First-principles data

Au₃Cu₅ [Cmmm] by MS1 → calculated bandgap energy 0.00 eV